Calculated properties

| Crystal | Symmetry | System | Method | Remark | Energy of formation [eV] |
|---|---|---|---|---|---|
| HfTiGe | P4/nmm, #129 | neutral Hf monovacancy (V_Hf), relative to the pure elements, supercell of 24 atoms | r2SCAN-L | doubtful: it includes the strain energy of another functional's geometry | 3.62 |
| Ba4BiI5 | Immm, #71 | neutral Ba monovacancy (V_Ba) (6-fold site), relative to the pure elements, supercell of 30 atoms | r2SCAN+D4 | - | 4.23 |
| HgZn5Se6 | P1 | neutral Se vacancy (site 3 of 6), 24-atom cell, from the pure elements | r2SCAN | - | 1.72 |
| CoAl3 | P42/mnm, #136 | neutral Al on the Co site (Al_Co), 32-atom cell, Al-rich growth conditions | SevenNet-0 (machine-learned potential) | - | 0.13 |
| SrAg2GaSn | Imm2, #44 | neutral Sr monovacancy (V_Sr), relative to the pure elements, supercell of 25 atoms | r2SCAN+SOC | doubtful: it includes the strain energy of another functional's geometry | 3.05 |
| Ti3VGeSi7 | P2, #3 | neutral Ti monovacancy (v_Ti) (next to 2 Ge, 8 Si and 4 Ti), relative to the pure elements, supercell of 36 atoms | optB88-vdW | doubtful: it includes the strain energy of another functional's geometry | 3.36 |
| LaNb2Ni9 | C2/m, #12 | neutral Ni monovacancy (V_Ni) (10-fold site), relative to the pure elements, supercell of 36 atoms | PBEsol | - | 1.97 |
| WRhPt14 | P4/mmm, #123 | neutral Rh on the Pt site (Rh_Pt) (site 5 of 5), relative to the pure elements, supercell of 32 atoms | r2SCAN+SOC | doubtful: it includes the strain energy of another functional's geometry | -0.06 |